Computed values

crystal, case, method, remark, energy of solution per solute atom at the most favorable site with respect to gas-phase H2 [eV]
one additional H atom incorporated in an amorphous TaN matrix, "in one cell, at the most stable site, with nearby atoms Ta 1.86, Ta 1.92, N 2.23 Å away, without zero-point energy", DFT (r2SCAN), not checked against measurements; a learned potential made the glass, -0.26